DFT results

## solid Mg2(dmamp)2(acac)2, molecular crystal, space group P-1, Z = 1 in the primitive cell
rev-vdW-DF2 results
remark: this method missed its lab check on differences between like compounds; melting and decomposition are ignored; this method overstates metal-organics' vapor pressures, on average over tenfold; this functional's sublimation energies depend on the pseudopotentials
log10 of the vapor pressure in Pa (100 °C): -0.7
log10 of the vapor pressure in Pa (150 °C): 1.7

## solid Cu2(C14H25N2O)2 (C14H25N2O has SMILES COC(=NC1CCCCC1)[N-]C1CCCCC1), molecular crystal, space group P21/c, 2 formula units per primitive cell
rev-vdW-DF2 results
remark: this method missed its lab check on differences between like compounds; melting and decomposition are ignored; this method overstates metal-organics' vapor pressures, on average over tenfold; a very soft mode may overstate the entropy and pressure; this functional's sublimation energies depend on the pseudopotentials
log10 of the vapor pressure in Pa (225 °C): 0.4
log10 of the vapor pressure in Pa (275 °C): 2.3

## solid Al2(tmeda)(Me)6, molecular crystal, SG P21/c, 2 f.u./primitive cell
r2SCAN-D4//rev-vdW-DF2 results
remark: the same calculation in rev-vdW-DF2 missed its lab check on differences between like compounds; melting and decomposition are ignored; this method overstates metal-organics' vapor pressures, on average over tenfold
log10 of the vapor pressure in Pa (100 °C): 1.4

## solid Bi(O2CCF3)3, molecules joined by long bonds, space group P21/c, 4 formula units per primitive cell
PBE0-D4//rev-vdW-DF2 results
remark: the same calculation in rev-vdW-DF2 missed its lab check on differences between like compounds; melting and decomposition are ignored; this method overstates metal-organics' vapor pressures, on average over tenfold; a very soft mode may overstate the entropy and pressure
log10 of the vapor pressure in Pa (25 °C): -8.9
log10 of the vapor pressure in Pa (175 °C): 0.1
log10 of the vapor pressure in Pa (225 °C): 1.9
log10 of the vapor pressure in Pa (275 °C): 3.3
sublimation temperature at a vapor pressure of 1 Torr: 506 K